Simulation summary

Compound & Symmetry & Functional & N(E) within ~0.2 eV of EF [states/eV per atom] & Average Fermi velocity [10⁵ m/s] \\
\hline
HfGe & Cmcm, #63 & hybrid DFT (HSE06) & 0.278 & 4.836 \\